Calculated properties

| Formula | Space group | Theory | Bulk modulus [GPa] | observed |
|---|---|---|---|---|
| β-lanthanum metal | - | MACE-MPA-0 (machine-learned potential) | 23 | bulk modulus = 23.1 GPa (fcc) |
| IrPtSi2 | Pmc21 | PET-OMat-S (machine-learned potential) | 196 | - |
| Cd4STeSe2 | Pm | PET-OMat-S+D3(BJ) (machine-learned potential) | 49 | - |
| Al3As2P | Cmc21 | GFN1-xTB (tight binding) | 68 | - |
| Sn3S4Se2 | Cm | PET-OMat-S+D3(BJ) (machine-learned potential) | 37 | - |
| TiPtSiGe | Pmn21 | PET-OMAD-S (machine-learned potential) | 146 | - |
| Pt2InAs | Pmn21 | MACE-MPA-0 (machine-learned potential) | 133 | - |
| Zr2HfN3 | C2/m | MACE-MPA-0 (machine-learned potential) | 259 | - |
| HfNiO3 | R-3 | CHGNet 0.3.0 (machine-learned potential) | 136 | - |
| Ga3InSbAs3 | Amm2 | PET-OMat-S (machine-learned potential) | 50 | - |
| AlInMgO4 | R3m | GGA-PBEsol | 167 | - |
| Cs4HFI2 | Cmmm | BLYP | 11 | - |
| NbHf4N5 | R-3m | PET-OMAD-S (machine-learned potential) | 255 | - |
| KRbGeF6 | P3m1 | PET-MAD-S 1.6 (machine-learned potential) | 32 | - |
| In4B4N4As3P | P3m1 | PET-OMat-S (machine-learned potential) | 110 | - |
| PtAuGe8 | C222 | PET-OMat-S (machine-learned potential) | 73 | - |